DFT results

interstitial H near the a-HfO2/a-In2O3 interface, depth of 3.2 Å in amorphous In2O3 from interface 1, 1 O neighbor(s) in charge state +1, 1 In neighbor(s) in charge state -1
functional: DFT-HSE06
remark: one site in one model; shallow levels aren't counted
lowest-formation-energy charge state across the whole amorphous In2O3 band gap: 1 e